ZrSnF6 [P2/c], (0 1 1) surface plane, top layer F (out of ZrF), then F, F, Zr (out of ZrF) and SnF, from the bulk band edges
functional: r2SCAN+rVV10
electron affinity: 3.68 eV

TiSnO4 [Cmmm]
functional: r2SCAN meta-GGA
nearest neighbours (Ti–O): 1.96 Å
nearest neighbours (Sn–O): 2.04 Å

KDyS2 [R-3m], phosphorus atom occupying a sulfur lattice site
functional: r2SCAN+rVV10 with HSE06 band edges
zero phonon line (electron capture at charge 0): 1.93 eV
relaxation energy (electron capture at charge 0): 0.52 eV
mean phonon energy (electron capture at charge 0): 24 meV
lower bound on the Huang Rhys factor (electron capture at charge 0): 21.5
classical barrier to nonradiative capture (electron capture at charge 0): 0.96 eV
emission peak if radiative (electron capture at charge 0): 1.41 eV

BaTiO3 [Amm2], O vacancy, site 4e at 0.5 0.24 0.27, in the growth that favours it most
functional: r2SCAN with HSE06 band edges
remark: further charges may be stable; By its imaginary polar vibration the perfect crystal would distort at 0 K, and these numbers are for the undistorted form
formation energy with Fermi level in mid gap: -2.63 eV

quartz (SiO2) [P3221], sodium interstitial complexed with a carbon atom occupying an oxygen lattice site
functional: HSE06 hybrid DFT
remark: C_O–Na_i(+3) may not be converged; the host may rearrange around C_O–Na_i(+3)
binding energy (positive if they attract) (Fermi level at the valence band's top): -1.60 eV

Sr2P4O12·6H2O [P-1], (100) surface, ending in Sr over O
functional: r2SCAN meta-GGA
surface energy: 0.39 J/m²

wurtzite GaN [P63mc], hydrogen interstitial complexed with a missing gallium atom
functional: HSE06 hybrid DFT
transition level above valence band (+1/0): 0.67 eV
transition level below conduction band (+1/0): 2.52 eV
transition level above valence band (0/-1): 1.29 eV
transition level below conduction band (0/-1): 1.90 eV
transition level above valence band (-1/-2): 1.74 eV
transition level below conduction band (-1/-2): 1.46 eV

BiAl(BO3)2 [C2], (10-1) surface, ending in O over O
functional: r2SCAN meta-GGA
filled surface states above valence top: 0.68 eV
tensile surface stress averaged over directions: -0.5 N/m

(H3O)LiSO4 [Pna21]
functional: r2SCAN with HSE06 band edges
remark: only lower bounds
n type limit below conduction band: 4.12 eV

WMo3Se4S4 [P3m1], (0001) surface plane, top layer Se, then Mo, Se, Se, Mo, Se, S and W, from the bulk band edges
functional: r2SCAN+rVV10
electron affinity: 4.66 eV

La2PdGa10 [I4/mmm], (1 1 6) surface plane, top layer Ga, then 3 Ga
functional: r2SCAN meta-GGA
tensile surface stress averaged over directions: 2.7 N/m

SrPb [Cmcm], (110) surface, ending in Sr over Pb
functional: r2SCAN meta-GGA
work function: 2.05 eV

diamond-cubic Ge, oxygen interstitial complexed with substitutional indium
functional: HSE06 hybrid DFT
binding energy (positive if they attract) (In_Ge(-1) + O_i(0) → In_Ge–O_i(-1)): -0.07 eV

Mn3V(PO4)6 [R3]
functional: r2SCAN meta-GGA
theoretical band gap: 0.00 eV

SnB4O7 [Pmn21], (0 1 0) surface plane, top layer Sn (out of SnB2), then 2 O, 2 B (out of SnB2) and O
functional: r2SCAN meta-GGA
outer atoms move out from slab middle (Sn): -0.35 Å

wurtzite AlN [P63mc], Ca on Al's site next to a vacancy of Al
functional: HSE06 hybrid DFT
remark: Ca_Al–v_Al(-4) may not be converged; Ca_Al–v_Al can rearrange into a lower defect; v_Al can rearrange into a lower defect
binding energy (positive if they attract) (Ca_Al(-1) + v_Al(-3) → Ca_Al–v_Al(-4)): -0.68 eV